r²SCAN predicts that ScNbN2O in Cmmm, no. 65 has an a-axis length of 5.490 Å, a cell parameter along the b axis of 10.61 Å, a unit-cell parameter c of 5.613 Å, a mass density of 3.695 g/cc, a mean nearest-neighbour distance of 1.950 Å and a mean bond length at the Nb site for 5-fold coordination of 2.009 Å. LDA predicts that the (11-20) surface of Cd2Zn3S3Se2 in R3m (5.9 Å film) has a mean nearest-neighbour distance of 2.348 Å, a slab thickness d between the centres of the outermost atoms of 4.425 Å and a smallest interatomic separation of 2.219 Å. PBE gives a (11-20) slab of PbSnSeTe in R3m, no. 160 (t_film = 6.6 Å) an IP of 4.39 eV. PBEsol+D3(BJ) predicts that a substitutional aluminum impurity at the magnesium site (AlMg) in MgZnO2 in P-4m2, no. 115 (1 in every 8 substituted) (remark: doubtful) has a substitution energy E_sub of 0.01 eV.